Computed values

crystal; space group; functional; remark; result
Fe2Co3MnNi2; Cmmm; LDA; "not the ground state; doubtful"; "magnetocrystalline anisotropy energy per unit volume (positive values favor an easy axis) 0.736 MJ/m³; orbital magnetic moment of the most magnetic element 0.055 Bohr magnetons; Hill-averaged Poisson ratio 0.255; v_L (polycrystal) 6.791 km/s; transverse sound velocity v_t of the polycrystalline aggregate 3.896 km/s; θ_D^el 596.1 K"
AlCoMn; I4mm; PBEsol; -; "magnetocrystalline anisotropy energy per unit volume (positive values favor an easy axis) 2.010 MJ/m³; orbital magnetic moment of the most magnetic element 0.027 Bohr magnetons; Hill-averaged Poisson ratio 0.266; v_L (polycrystal) 6.404 km/s; transverse sound velocity v_t of the polycrystalline aggregate 3.615 km/s; θ_D^el 529.0 K"
GaNi2Co; P4/mmm; LDA; -; "magnetocrystalline anisotropy energy per unit volume (positive values favor an easy axis) 0.900 MJ/m³; orbital magnetic moment of the most magnetic element 0.072 Bohr magnetons; Hill-averaged Poisson ratio 0.338"
GaFe2Ti; P4/mmm; rVV10; -; "magnetocrystalline anisotropy energy per unit volume (positive values favor an easy axis) -0.034 MJ/m³; orbital magnetic moment of the most magnetic element 0.025 Bohr magnetons; Hill-averaged Poisson ratio 0.289; v_L (polycrystal) 6.282 km/s; transverse sound velocity v_t of the polycrystalline aggregate 3.419 km/s; θ_D^el 488.4 K"
MnCdZn2; I4/mmm; LDA; -; "magnetocrystalline anisotropy energy per unit volume (positive values favor an easy axis) -0.190 MJ/m³; orbital magnetic moment of the most magnetic element 0.029 Bohr magnetons; Hill-averaged Poisson ratio 0.338; v_L (polycrystal) 4.317 km/s; transverse sound velocity v_t of the polycrystalline aggregate 2.137 km/s; θ_D^el 293.8 K"
FeCoGa; I4mm; PBEsol; -; "magnetocrystalline anisotropy energy per unit volume (positive values favor an easy axis) 1.731 MJ/m³; orbital magnetic moment of the most magnetic element 0.055 Bohr magnetons; Hill-averaged Poisson ratio 0.339; v_L (polycrystal) 5.317 km/s; transverse sound velocity v_t of the polycrystalline aggregate 2.624 km/s; θ_D^el 388.1 K"
CoFeTi2; P4/mmm; PBEsol; -; "magnetocrystalline anisotropy energy per unit volume (positive values favor an easy axis) 0.023 MJ/m³; orbital magnetic moment of the most magnetic element 0.022 Bohr magnetons; Hill-averaged Poisson ratio 0.340; v_L (polycrystal) 6.320 km/s; transverse sound velocity v_t of the polycrystalline aggregate 3.113 km/s; θ_D^el 448.5 K"